[PET-OMat-S (machine-learned potential)] nickel diphosphide (NiP₂) in No. 58, Co incorporated on the Ni sublattice, 1 in 8: substitution energy = -0.4 eV
[HSE06] Zn₂Cd₃MgO₆ in No. 146, La incorporated on the Mg sublattice, 1 in 4: substitution energy = -1.8 eV
[mBEEF] WTa₃O₆ in No. 146, Mo incorporated on the Ta sublattice (site 3 of 3), 1 in 12 (remark: doubtful: it includes the strain energy of another functional's geometry): substitution energy = -0.4 eV
[HSE06] Ti4MoC4N in R-3m, W substituting for Mo, 1 in 4: substitution energy = 0.0 eV
[r2SCAN+D3(BJ)] RbLaTl2Br6 in R3, Sr substituting for Rb, 1 in 4: substitution energy = 0.5 eV
[HSE06] dimagnesium silicate (Mg₂SiO₄) in No. 164, Au incorporated on the Si sublattice, 1 in 6 (remark: doubtful: it includes the strain energy of another functional's geometry): substitution energy = 11.5 eV
[HSE06] Cu₃PdLa₂As₄ in No. 21, Li incorporated on the Cu sublattice (4-fold site), 1 in 9: substitution energy = -1.0 eV
[HSE06] RbFeSe2 in C2/c, As substituting for Se, 1 in 16: substitution energy = 2.0 eV
[optB86b-vdW] Al₉Mg₅ in No. 166, Zn incorporated on the Al sublattice (site 1 of 3), 1 in 36 (remark: doubtful: it includes the strain energy of another functional's geometry): substitution energy = -0.1 eV
[AM05] D022 niobium trialuminide, Rh incorporated on the Nb sublattice, 1 in 9 (remark: doubtful: it includes the strain energy of another functional's geometry): substitution energy = 0.4 eV
[r2SCAN+rVV10+SOC] Mo₅Nb₆Ge in No. 12, Ta incorporated on the Mo sublattice (site 3 of 3), 1 in 10: substitution energy = 0.2 eV
[PBEsol] Pb₇Se₅Te₂ in No. 12, Ga incorporated on the Pb sublattice (site 1 of 4), 1 in 21: substitution energy = 1.0 eV
[PBEsol] zinc blende ZnTe, Sn incorporated on the Zn sublattice, 1 in 16 (remark: doubtful): substitution energy = 1.6 eV
[PBEsol] mercuric telluride (HgTe) in No. 216, Cl incorporated on the Te sublattice, 1 in 16 (remark: doubtful): substitution energy = -0.2 eV
[HSE06] CoGa5 in I4/mcm, Al substituting for Ga (2-fold site), 1 in 20: substitution energy = -0.2 eV
[HSE06] Ni3Si in Pm-3m, Ti substituting for Si, 1 in 8: substitution energy = 0.1 eV
[SOGGA] Al₂TaTi₃C₂ in No. 156, Hf incorporated on the Ti sublattice (site 2 of 3), 1 in 12 (remark: doubtful: it includes the strain energy of another functional's geometry): substitution energy = 0.2 eV
[LDA] Sn₂TiBa₃O₉ in No. 164, Ga incorporated on the Sn sublattice, 1 in 4 (remark: doubtful: it includes the strain energy of another functional's geometry): substitution energy = 1.6 eV
[MACE-MPA-0 (machine-learned potential)] CdAs2 in I4122, Hf substituting for Cd, 1 in 8: substitution energy = 0.3 eV
[MACE-MPA-0 (machine-learned potential)] L12-ordered PtFe₃, As incorporated on the Fe sublattice, 1 in 24: substitution energy = 0.1 eV
[r2SCAN+rVV10] Ga₇N₃P₄ in No. 8, Pb incorporated on the Ga sublattice (site 4 of 7), 1 in 21 (remark: doubtful: it includes the strain energy of another functional's geometry): substitution energy = 3.3 eV
[OFR2] V₃B₂ in No. 127, Te incorporated on the B sublattice, 1 in 12 (remark: doubtful: it includes the strain energy of another functional's geometry): substitution energy = 5.6 eV
[PET-OMat-S+D3(BJ) (machine-learned potential)] chalcopyrite silver aluminum diselenide, In incorporated on the Al sublattice, 1 in 10: substitution energy = 0.9 eV
[PBEsol] Mo₃WTa in No. 107, Zr incorporated on the W sublattice, 1 in 5: substitution energy = 0.0 eV